Computed values

* ordered WSe1.5S0.5 (#8), 2D sheet, 1 ML: LDA (remark: doubtful: it includes the strain energy of another functional's geometry) E_f -0.61 eV/atom
* 211 MAX phase AlZr2C, neutral aluminum-on-zirconium antisite, vs. pure elements, 32 atoms/cell: PET-OMat-S (machine-learned potential) formation energy 2.00 eV